AM05 predicts that neutral Mg on the Ga site (14-fold site) in MgRu4FeGa2 (P4/mmm) (32-atom cell, chemical potentials of the pure elements) (remark: not the ground state; doubtful: it includes the strain energy of another functional's geometry) has an E_f of 1.48 eV.
GGA-PBEsol gives Ba3Zn4Ge2(010) surface (C2/m) (d_slab = 8.8 Å) a D(E) averaged from about 0.2 eV below to about 0.2 eV above EF of 0.675 states/eV per atom.
r²SCAN predicts that a neutral N-site vacancy in Ti5Mo3C2N2 (C2) (36-atom supercell) has an average outward breathing displacement of the defect's nearest neighbours of 0.011 angstrom and a maximum host-atom displacement Δr_max of 0.126 angstrom.
v2-sregTM predicts that Te replacing P (next to 2 Ga and 2 In) in In3Ga2P5 (I-4m2) (x_Te = 10%) has a computed largest energy gap near the Fermi level of 0.864 eV and a computed occupied-unoccupied gap of 0.000 eV.
GGA-PBEsol predicts that neutral P on the B site (site 5 of 6) in B6N3P2As (P3m1) (48-atom cell, chemical potentials of the pure elements) has an E_f of 4.78 eV.
mTASK gives a neutral Ga vacancy (site 2 of 2) in InGa6N7 (R3) (28-atom cell) a M_tot per cell of 3 μB and a largest atomic spin magnetic moment of 0.636 μB.
GGA-PBEsol predicts that Zr3PdAu2Zn3(10-10) surface (P-62m) (d_slab = 12.9 Å) has a D(E) averaged from about 0.2 eV below to about 0.2 eV above EF of 0.868 states/eV per atom.
HSE predicts that the (100) surface of Ti2Ta5 (I4/mmm) (4.9 Å film) has a work function φ of 3.57 eV.
HISS+SOC predicts that Al3B2P4As(010) surface (Cm) (d_slab = 5.3 Å) has an E_vac − E_VBM of 5.96 eV.
r²SCAN gives Si replacing B (site 2 of 2) in AlB2P3 (P63mc) (1 of 16 replaced) a lattice parameter a of 3.420 angstrom, a unit cell dimension c of 17.43 angstrom, a ⟨dNN⟩ (dopant site, 4-fold coordination) of 2.231 angstrom and an atomic volume change ΔΩ/Ω0 of 1.997 %.
r²SCAN predicts that Ga replacing Sn in SnSi3 (C2/m) (x_Ga = 25%) has a D(E) averaged from about 0.4 eV below to about 0.4 eV above EF of 0.088 states/eV per atom.
r²SCAN gives Ta2V2CN3 (P3m1) a lattice parameter a of 3.142 angstrom, a unit cell dimension c of 11.27 angstrom, a density of 8.926 g/cm^3, an average nearest-neighbor distance ⟨dNN⟩ of 1.926 angstrom and a minimum interatomic distance of 1.825 angstrom.